Simulation summary

With r2SCAN+rVV10, we obtain for a short-circuited TaN(111)/Al0.67Sc0.33N(0001)/TaN(111) capacitor with a wurtzite film and Ta-terminated electrodes (8 cation planes thick, ordered alloy with zigzag chains of the rarer cation, rock-salt TaN strained to fit the film, abrupt single-domain model, polarized from bottom to top, with one N moved from the film's outermost layer into the electrode at the top interface, one per 55 Å², neutral cell, planes counted from the interface that the polarization points away from) (remark: not checked against measurements; the electrode is strained by up to 5.4%; an electrode reconstructed; the defect may be spread over several sites) a plane-resolved DOS at E = EF in cation plane no. 7 of 0.017 per eV per cation and a plane-resolved DOS at E = EF in cation plane no. 8 of 0.066 per eV per cation.